First-principles data

Formula  Symmetry  System  Theory  Remark  Work function [eV]  measured
Cu₄NiPt₄  -  (001)-cut slab, thickness ≈ 7 Å, indices referred to the ordered cell, Au substituted for the outermost Cu  optPBE-vdW  -  5.57  -
LiTl2TiCl6  R-3  (10-10) surface, 6.0 Å film  DFT (PBEsol)  -  4.17  -
In₃CuPt₂La₃(10-10) slab  P-62m, hexagonal  film thickness 6.7 Å  AM05  -  2.10  -
PdRuAs(1 1 0) slab  F-43m, cubic  film thickness 12.1 Å  DFT (PBEsol)  -  4.77  -
Cu3Ge  I4/mmm  (100) surface, 11.0 Å film  hybrid DFT (HSE06)  -  4.63  Cu3Ge (ε1 (orthorhombic), Pmmn): work function 4.47 eV (film, epitaxial on c-plane sapphire, twinned, average over surface, KPFM)
MoPt3Cu2  P4/mmm  (101) surface, 10.7 Å film  DFT (PBEsol)  -  5.15  -
Y2CoZn  P4/mmm  (110) surface, 4.8 Å film  DFT (PBEsol)  -  3.14  -
AlHf₆N(11-20) slab  R-3, rhombohedral  film thickness 8.3 Å  DFT (PBEsol)  -  3.69  -
Ti3PdAl2  -  (100) film, about 10 Å thick ({110} on the underlying tetragonal axes)  hybrid DFT (HSE06)  -  4.04  -
Ag₃Au₂Mg₂(1 0 0) slab  C2/m, monoclinic  film thickness 13.2 Å  DFT (PBEsol)  -  3.67  -
Ni₂PdCo₂(10-11) slab  R-3m, rhombohedral  film thickness 4.4 Å  r²SCAN+rVV10  -  4.61  -
CuAl  -  (010)-cut slab, thickness ≈ 8 Å, indices referred to the ordered cell, In substituted for the outermost Al  MS0  -  4.30  -
Sc₂SbS(1 0 0) slab  Pnma, orthorhombic  film thickness 9.9 Å  DFT (PBEsol)  -  4.13  -
PtLaGe₃(1 0 0) slab  I4mm, tetragonal  film thickness 9.0 Å  TM  -  3.85  -
La₂Sr(10-10) slab  P-3m1, trigonal  film thickness 6.6 Å  HSE12s  -  2.68  -
Ag₄RuY₅  -  (101)-cut slab, with a thickness of about 10 Å, orientation given in the ordered crystal's own axes  rev-vdW-DF2  -  3.62  -
ZnMgSr(11-20) slab  P-6m2, hexagonal  film thickness 12.0 Å  DFT (r2SCAN)  -  3.03  -
Zn₂Cu₇  -  (10-10)-cut slab, about 12 Å thick, with gold in place of the outermost copper  hybrid DFT (HSE06)  doubtful  4.72  -
HfTaNb2S8  C2/m  sheet, 1 layer  r²SCAN+D3(BJ)  -  5.58  -
GaAg₂CaS₄(1 0 0) slab  I-42m, tetragonal  film thickness 6.8 Å  HISS  -  7.09  -
Al₂Sc(11-20) slab  P6/mmm, hexagonal  film thickness 11.1 Å  mBEEF  -  4.40  -
Zn₂Mg₂Ca₃  -  (100)-cut slab, thickness ≈ 11 Å, indices referred to the ordered cell, Al substituted for the outermost Mg  HISS  -  3.42  -
TiMnCoGe  F-43m  (110) surface, 4.1 Å film  DFT (PBEsol)  -  4.31  -
ZnPtRhTi(1 0 0) slab  I-4m2, tetragonal  film thickness 4.0 Å  HISS  doubtful  4.68  -